manganese gold aluminum carbide (Mn6AuAlC2) (P4/mmm)
functional: r2SCAN meta-GGA
remark: doubtful: it includes the strain energy of another functional's geometry
formation energy: -0.2 eV per atom

hafnium titanium silicide (HfTi3Si4) (Pmc2_1)
functional: PET-MAD-S 1.6 (machine-learned potential)
formation energy: -0.8 eV per atom

indium gallium nitride (InGa4N5) (R3m)
functional: DFT (PBEsol)
formation energy: -0.4 eV per atom

TiSiO4 (P2)
functional: r2SCAN+D3(BJ)
formation energy: -3.1 eV per atom